Computed values

At the HISS + one-dimensional multiphonon theory with HSE06 coupling level, the nitrogen–vacancy complex (N_{C}–V_{Si}) in 4H-carborundum (on the hexagonal site of C and the quasi-cubic site of Si, net spin 1 μB at charge -2 and 0 μB at charge -3) (remark: such values missed their lab check badly, and real capture can be far faster) shows an electron-capture cross section of the -2 charge state at 300 K, direct multiphonon process of 6.7e-20 cm².